orthorhombic Pt6Cu5B in Immm was studied in r2SCAN meta-GGA, where its average atomic basin volume of platinum from Bader analysis equals 16.5 Å3, its average atomic basin volume of copper from Bader analysis equals 10.1 Å3 and its average atomic basin volume of boron from Bader analysis equals 6.7 Å3.

ZnV2Te2O10 in P-1 was studied in r2SCAN meta-GGA, where its average atomic basin volume of zinc from Bader analysis equals 8.7 Å3, its average atomic basin volume of vanadium from Bader analysis equals 6.5 Å3, its average atomic basin volume of tellurium from Bader analysis equals 16.2 Å3 and its average atomic basin volume of oxygen from Bader analysis equals 12.7 Å3.

LiCuZrS3 in P21/m was studied in r2SCAN meta-GGA, where its average atomic basin volume of lithium from Bader analysis equals 3.6 Å3, its average atomic basin volume of copper from Bader analysis equals 12.1 Å3, its average atomic basin volume of zirconium from Bader analysis equals 12.7 Å3 and its average atomic basin volume of sulfur from Bader analysis equals 25.3 Å3.

Within r2SCAN meta-GGA, hexagonal CaZnGa in P6_3/mmc is found to have an average atomic basin volume of calcium from Bader analysis of 14.1 Å3, an average atomic basin volume of zinc from Bader analysis of 22.7 Å3 and an average atomic basin volume of gallium from Bader analysis of 26.5 Å3.

Within r2SCAN meta-GGA, orthorhombic YAg6Zn6 in Immm is found to have an average atomic basin volume of yttrium from Bader analysis of 16.1 Å3, an average atomic basin volume of silver from Bader analysis of 19.1 Å3 and an average atomic basin volume of zinc from Bader analysis of 14.1 Å3.

orthorhombic Ca3Ag2Ga2 in Pbcm was studied in r2SCAN meta-GGA, where its average atomic basin volume of calcium from Bader analysis equals 15.7 Å3, its average atomic basin volume of silver from Bader analysis equals 29.1 Å3 and its average atomic basin volume of gallium from Bader analysis equals 31.9 Å3.

monoclinic Sr2AgBiO6 in P2_1/c was studied in r2SCAN meta-GGA, where its average atomic basin volume of silver from Bader analysis equals 16.0 Å3, its average atomic basin volume of strontium from Bader analysis equals 16.9 Å3, its average atomic basin volume of bismuth from Bader analysis equals 13.0 Å3 and its average atomic basin volume of oxygen from Bader analysis equals 14.5 Å3.

Within r2SCAN+U, PbAcCu2F8 in I-4 is found to have an average atomic basin volume of lead from Bader analysis of 20.0 Å3, an average atomic basin volume of copper from Bader analysis of 13.3 Å3, an average atomic basin volume of actinium from Bader analysis of 20.6 Å3 and an average atomic basin volume of fluorine from Bader analysis of 15.0 Å3.

Within r2SCAN meta-GGA, rhombohedral Mn2Co4GaSi in R-3m is found to have an average atomic basin volume of manganese from Bader analysis of 9.8 Å3, an average atomic basin volume of cobalt from Bader analysis of 11.6 Å3, an average atomic basin volume of gallium from Bader analysis of 11.5 Å3 and an average atomic basin volume of silicon from Bader analysis of 11.6 Å3.

Within r2SCAN meta-GGA, tetragonal YbGa4Ge2 in I4cm is found to have an average atomic basin volume of ytterbium from Bader analysis of 16.9 Å3, an average atomic basin volume of gallium from Bader analysis of 19.6 Å3 and an average atomic basin volume of germanium from Bader analysis of 21.4 Å3.

AuScTe2 in P21/c was studied in r2SCAN+rVV10, where its average atomic basin volume of gold from Bader analysis equals 24.0 Å3, its average atomic basin volume of scandium from Bader analysis equals 11.5 Å3 and its average atomic basin volume of tellurium from Bader analysis equals 39.0 Å3.

Within r2SCAN meta-GGA, orthorhombic Ag2MgCr2O8 in Amm2 is found to have an average atomic basin volume of silver from Bader analysis of 16.7 Å3, an average atomic basin volume of magnesium from Bader analysis of 5.6 Å3, an average atomic basin volume of chromium from Bader analysis of 7.4 Å3 and an average atomic basin volume of oxygen from Bader analysis of 15.7 Å3.

Within r2SCAN meta-GGA, orthorhombic MnPd3Ag2 in Cmmm is found to have an average atomic basin volume of manganese from Bader analysis of 11.1 Å3, an average atomic basin volume of palladium from Bader analysis of 17.0 Å3 and an average atomic basin volume of silver from Bader analysis of 15.8 Å3.

Cs3K2CuP2 in R-3m was studied in r2SCAN+rVV10, where its average atomic basin volume of cesium from Bader analysis equals 35.6 Å3, its average atomic basin volume of potassium from Bader analysis equals 22.3 Å3, its average atomic basin volume of copper from Bader analysis equals 19.9 Å3 and its average atomic basin volume of phosphorus from Bader analysis equals 44.0 Å3.

Within r2SCAN meta-GGA, orthorhombic Li2Sm2Ge3 in Cmcm is found to have an average atomic basin volume of lithium from Bader analysis of 3.4 Å3, an average atomic basin volume of samarium from Bader analysis of 20.6 Å3 and an average atomic basin volume of germanium from Bader analysis of 30.4 Å3.

Within r2SCAN meta-GGA, Ru2ZrGa in P4/mmm is found to have an average atomic basin volume of ruthenium from Bader analysis of 18.5 Å3, an average atomic basin volume of zirconium from Bader analysis of 12.4 Å3 and an average atomic basin volume of gallium from Bader analysis of 12.3 Å3.